First-principles data

wurtzite gallium mononitride, P–B complex (P<sub>N</sub>–B<sub>Ga</sub>), charge 0, Cs symmetry, local vibrational mode: the 7th highest of 7, mostly of atoms other than the defect's B, in a phonon gap by r2SCAN meta-GGA → share of the mode's kinetic energy (on an N 1.64 Å from the defect's B, the higher in share of 2 such) 0.02, share of the mode's kinetic energy (on an N 1.64 Å from the defect's B, the lower in share of 2 such) 0.02
zinc-blende InP (F-43m), Mg on In's site next to Si on In's site, charge 0, Cs symmetry, local vibrational mode: the 10th highest of 12 found about its light atoms, in a phonon gap by r2SCAN meta-GGA (remark: further local modes may be missing) → share of the mode's kinetic energy (on a P 2.28 Å from the defect's Si) 0.02, share of the mode's kinetic energy (on a nearby In) 0.02, share of the mode's kinetic energy (on a P 2.51 Å from the defect's Mg, the lower in share of 2 such) 0.02, angle of the motion from a ⟨110⟩ direction (for the defect's Si) 11 degrees